| crystal | space group | system | functional | remark | result |
|---|---|---|---|---|---|
| ordered PbZr0.5Ti0.5O3 | Imm2, No. 44 | neutral Zr-on-Ti antisite defect (Zr_Ti), 40 atoms per supercell | PBE | - | average outward movement of the atoms coordinating the defect site 0.083 Å; displacement d_max of the most displaced host atom 0.125 Å |
| cubic BaSi2 | P4132 | Zn substituting for Si, 1 in 16 | PBE | - | substitution energy 0.05 eV |
| Zn2SSe | P-4m2 | neutral Se vacancy, 32-atom cell, from the pure elements | PBEsol | - | formation energy E_f 3.43 eV |
| ordered PtGe0.5Si0.5(100) surface | Pmn21, No. 31 | 7.3 Å slab | PET-OMAD-S (machine-learned potential) | - | surface energy 1.53 J/m² |
| Sc2AlN3 | Immm | (001) surface, 4.6 Å film | PBE | - | workfunction 3.16 eV |
| Pb6Te2SSe3 | Cm, No. 8 | - | revTPSS | doubtful: the gap is so narrow that the bands may be inverted | hole effective mass (harmonic mean over directions) 0.406 m₀ |
| ZrSi2-type HfGe2 | - | neutral Hf self-interstitial (Hf_i), 30 atoms per supercell | PBEsol | - | displacement d_max of the most displaced host atom 0.505 Å |
| InAl5As6 | P-3m1, No. 164 | neutral F at an interstitial site (F_i), 36-atom supercell, referenced to the pure elements | RPBE | doubtful: it includes the strain energy of another functional's geometry | formation energy E_f -2.15 eV |